Calculated properties

## Hf3CN2(110) (space group I4/mmm), 4.6 Å film
PBE results
work function Φ: 2.7 eV

## CdSnO3 (space group C2/m)
SevenNet-0 (machine-learned potential) results
E_form: -1.4 eV per atom

## AuCuLi2O2 (space group Fmmm)
PBEsol results
volume: 12 A^3/atom

## TaCr3CN3 (space group P3m1)
PBEsol results
unit-cell parameter a: 2.761 Å
cell length c: 10.56 Å
calculated density: 9.311 g/cm3
average nearest-neighbor distance: 2.038 Å
minimum distance between any two atoms: 2.012 Å

## Ga2In2PAs2Sb (space group Pmm2)
PBEsol results
highest Γ-point phonon frequency of the simulation cell: 315.0 cm⁻¹
In4PAs2Sb–Ga4PAs2Sb mixing energy (Pmm2 endmembers as reference): 23.06 meV/atom

## wurtzite indium(III) nitride(11-20), 10.6 Å film
PBEsol results
surface energy: 1.5 J/m²

## HgCd2S2Te(11-20) (space group P3m1), 8.6 Å film
PW91 results
CBM depth below vacuum: 4.4 eV

## ZrSnS2Se2 (space group Pm), sheet, 1 layer
LDA results
work function Φ: 6.1 eV